Simulation summary

Crystal; Space group; System; Functional; Remark; Result
Nb at an Zr site in a-Ru50Zr50; -; arithmetic mean over sites; PBEsol on r²SCAN geometries; "the same calculation in r2SCAN missed its lab check; a learned potential made the glass; only 1 site gave a value; sites were chosen for an easy hop of the host's atom"; Ea(vacancy hop) − Ea(Zr self-hop), from barrier difference minus vacancy binding 0.31 eV
cubic Ru-Al compound RuAl; Pm-3m, No. 221; C-N interstitial pair, CsCl type structure, 108-site supercell, 4.21 Å apart, sharing 1 host neighbour, C beside 2 Al and 4 Ru, N beside 2 Al and 4 Ru; PBEsol on rescaled r²SCAN geometries; not checked against measurements; binding energy (positive for attraction) 0.000 eV
non-crystalline SiOₓ of composition x = 1.5 (Si44O66 cell); -; reaction Si-Si + HCl → Si-Cl + H-Si of one molecule with one Si-Si bond, attack on Si bonded to 1 O and 3 Si at one representative 2.31 Å bond, displacing Si bonded to 3 O and 1 Si at 105°, 111° and 116° to the breaking bond; r²SCAN+rVV10; "barely checked against measurements; the glass is a bond-switching model; other bonds change too; probably about 0.2 eV too low, to judge by coupled cluster on molecules"; "barrier height ΔE‡ relative to the infinitely separated molecule and glass 1.46 eV; transition-state energy above the molecule's lowest state beside the bond 1.81 eV"
orthorhombic C1 N4 Si2; Aea2, No. 41; substitutional tin on the carbon site; r²SCAN with HSE06 band edges; a further charge may be stable; "maximum stable charge state, q_max 2 e; lowest value of q among the stable charge states -2 e"
vapor-phase oxidative addition (OA) step Pt(CH2CHCH2)2 + CH3OH → PtH(CH2CHCH2)2(CH3O); -; -; ωB97M-V//ωB97X-D3(BJ); this method missed its lab check on activation energies; enthalpy of activation at 298 K (singlet pathway, from separated reactants) 193.6 kJ mol⁻¹
adsorbate-free (100) surface of Si0.5Ge0.5 with p(2×2)-ordered tilted dimers; -; Cl atom (bonded to Si, and to Si of the surface) of intact adsorbed Si2Cl6, adsorbed at an areal density of 0.82/nm²; r²SCAN ΔSCF on r²SCAN+rVV10 geometries; "not checked against measurements; one random arrangement of the alloy; at best metastable, as a reacted form is lower"; "Cl 2p3/2 core-level shift (CLS) from the line of Cl bound to Si in gas-phase Si2Cl6 -1.74 eV; initial-state component of the Cl 2p3/2 binding energy shift with respect to Cl bound to Si in gaseous Si2Cl6 0.63 eV; final-state effect on the Cl 2p3/2 core-electron binding energy shift from Cl bonded to Si in gaseous Si2Cl6 -2.37 eV"
HfZrO4 (hafnium zirconium oxide); Pc, No. 7; substitutional lanthanum on the zirconium site next to a vacancy on the oxygen sublattice, polar orthorhombic polymorph, (001) planes occupied alternately by hafnium and zirconium, defect of net charge -3 at the oxygen position 2.04 to 2.16 Å from 2 Zr and 2.13 Å from 1 Hf; r2SCAN; such values missed their lab check; "O 1s binding energy shift relative to defect-free bulk in the initial-state approximation (single atom 2.4 Å from the defect centre) -0.56 eV; O 1s binding energy shift relative to defect-free bulk in the initial-state approximation (single atom 2.6 Å from the defect centre) -0.53 eV; initial-state O 1s ΔBE referenced to the defect-free host (1 atom, distance to defect center 2.7 Å, algebraic minimum over 2 nonequivalent sites at that distance) -0.64 eV; initial-state O 1s core-level binding energy shift relative to the pristine crystal for an atom 2.7 Å from the defect center (higher value of 2 inequivalent site types at that distance) -0.11 eV; O 1s binding energy shift relative to defect-free bulk in the initial-state approximation (single atom 2.9 Å from the defect centre) -0.58 eV; O 1s ΔBE (initial state, defective minus perfect crystal, 2-atom average at 3.0 Å from the defect center) -0.33 eV"
freestanding 1T-HfSe2 monolayer with one Pd adatom; -; -; HSE06; such sites, shapes and spins missed their lab check; "net spin magnetic moment (q = +2) 0.0 μB; shortest Pd–Se bond length, charge state +2 2.46 Å; elevation of the palladium atom above the sheet's outer plane of atoms with charge +2 1.03 Å; net spin magnetic moment (q = +1) 1 μB; shortest Pd–Se bond length, charge state +1 2.49 Å; elevation of the palladium atom above the sheet's outer plane of atoms with charge +1 1.12 Å"
uncovered W(110) substrate; -; one impact of a neutral 50 eV Ar atom, θi = 55° from the normal, impact parameters b1 = 1.28 Å and b2 = 1.59 Å (both top-layer W), Ts = 0 K; r²SCAN molecular dynamics; one trajectory, not a mean; "kinetic energy Ek of Ar after scattering from the surface 44.95 eV; reflected Ar energy as a percentage of its incident energy 89.9 %; exit angle of the scattered Ar from the surface normal 69 deg; scattering angle of reflected Ar relative to the incident direction 56 deg"
near-interface V_O, amorphous HfO2 on 1L MoS2; -; HfO2 (amorphous), 6.1 Å in from interface 2, site with hafnium coordination 3, μe at the valence band top of MoS2 (monolayer), energy referred to O2 molecules; r²SCAN+rVV10; "one site in one model; not checked against measurements"; formation energy of the +1 charge state 3.86 eV
monoclinic HfO2; P21/c; Si on Hf's site next to a vacancy of O, on the O site with 3 Hf neighbours at a mean 2.08 Å, net spin 0 μB at charge -2 and 1 μB at charge -3, in a metastable form at charge -2; HISS; "it has rearranged away from the named sites; one charge is never the lowest (negative U); such values missed their lab check"; "Franck–Condon shift dFC in charge state -2, from the geometry of charge state -3 1.26 eV; Huang–Rhys factor on the q = -2 potential energy surface, starting from the q = -3 structure 29; effective phonon energy at charge -2, -2/-3 configuration coordinate 39 meV; effective phonon energy at charge -3, -2/-3 configuration coordinate 33 meV"
W on the Al site at the coincidence interface between Al3Sc(111) and O-terminated α-quartz SiO2(0001); -; substituting for Al 2.8 Å from the interface plane, one solute atom per 0.87 nm², matched at 3:4 surface cells, rotated by 30°, SiO2 strained by 1.7% and 1.7%; r2SCAN; "not checked against measurements; an idealized interface, with no sites tried inside the SiO2; the partner has distorted; a lower structure may exist"; segregation energy E_seg (zero: solute substituting in bulk Al3Sc, negative: bound) -0.24 eV